Within PET-OMAD-S (machine-learned potential), the tantalum titanium molybdenum phosphide TaTiMo2P4 (Pmm2) is found to have a volume of 14.6 Å³ per atom. CGe3Si3Sn (Pm) was studied in SevenNet-0 (machine-learned potential), where its formation energy equals 0.30 eV per atom. the potassium sodium hydride KNa2H3 (Immm) was studied in PBEsol, where its mean electronic relative permittivity equals 3.046 and its long-wavelength refractive index (mean over directions) equals 1.745. Hg2Zn2SSe3 (R3m) was studied in HISS+SOC, where its volume equals 24.7 Å³ per atom. the Sc-Nb-Pt-Ni compound Sc2NbPt6Ni3 (C2/m) was studied in PBEsol, where its calculated band gap equals 0.00 eV. Within r2SCAN, SrCaO2 (P4/mmm) (1 + 1 superlattice) is found to have a formation energy of -3.08 eV per atom. Within HSE06, cadmium carbodiimide (R-3m) (+1.5% biaxial strain parallel to (11-20)) is found to have a calculated smallest direct gap of 3.622 eV. Within LDA, Ba3Bi2Ca3H3Sb (R32) is found to have a formation energy of -0.97 eV per atom. Within HSE06, thorium nitride bromide (P4/nmm) is found to have a calculated band gap of 3.54 eV. Within HSE06, Sr2ZnAsSb (P21/m) is found to have a volume of 31.5 Å³ per atom. Sr4CdO5 (I4/mmm) was studied in PBEsol, where its elastic constant C33 equals 188.3 GPa, its elastic constant C44 equals 52.66 GPa, its Poisson's ratio (Hill average) equals 0.254, its longitudinal speed of sound in a polycrystal equals 5.553 km/s, its transverse speed of sound in a polycrystal equals 3.189 km/s and its elastic Debye temperature equals 418.2 K. the gold lead bismuth antimonide Au2Pb2BiSb (P-4m2) was studied in SCAN+rVV10 (remark: doubtful), where its density of states within about 0.4 eV of the Fermi level equals 0.307 states/eV per atom. Al2GaPSb2 (P3m1) (+1.2% biaxial strain parallel to (0001)) was studied in r2SCAN (remark: without LO-TO splitting), where its highest zone-center phonon frequency equals 424 cm⁻¹. BrCa2H3 (P-3m1) was studied in r2SCAN (remark: doubtful: two programs disagree under PBEsol), where its birefringence (extraordinary less ordinary index) equals -0.126. Within PBEsol, the tantalum tungsten nitride Ta3WN4 (P-6m2) is found to have a volume of 10.5 Å³ per atom. Within optB88-vdW, Ta5Mo3 (Pmm2) is found to have a density of states within about 0.2 eV of the Fermi level of 0.805 states/eV per atom.